[PBEsol on HSE06 geometries] wurtzite AlN in P63mc, vacancy of Al, charge -2, spin 1/2, about Cs symmetry, nucleus: Al with 4 N at 1.86 to 1.90 Å, 1.88 Å from the atom with the most spin (remark: the isotropic part lacks core polarization): ²⁷Al isotropic hyperfine coupling constant = -18.7 MHz, ²⁷Al dipolar hyperfine coupling b (A∥ = a_iso + 2b) = 0.85 MHz
[r²SCAN on HSE06 geometries] alpha-Al2O3 in R-3c, vacancy of O, charge -1, spin 1/2, about C1 symmetry, nucleus: Al with 5 O at 1.89 to 2.04 Å, with the most spin (remark: this charge is never the stable one; the isotropic part lacks core polarization): ²⁷Al isotropic hyperfine coupling constant = 714 MHz, ²⁷Al dipolar hyperfine coupling b (A∥ = a_iso + 2b) = 22.5 MHz